DFT results

Q: What does DFT-r2SCAN give for Ca2Ni2Ge (space group C2/c)?
A: The D(E) averaged from about 0.2 eV below to about 0.2 eV above EF is 0.520 states/eV per atom.

Task: estimate the PBEsol+DMFT result for neutral H_i in Cr4SbSe8 (space group R-3m) (periodic cell with 26 atoms).
Answer: maximum PM-phase persistent d-shell moment 3.405 Bohr magnetons and highest instantaneous on-site magnetic moment of the d electrons 3.610 Bohr magnetons

Q: What does optPBE-vdW give for a (100)-oriented Hg3STe2 surface (space group Imm2) (film thickness 11.2 Å)?
A: The electron affinity χ is 5.0 eV.

Q: What does rev-vdW-DF2 give for a (100)-oriented SrCaZnP2 surface (space group Cmc21) (film thickness 8.2 Å)?
A: The electron affinity χ is 3.2 eV.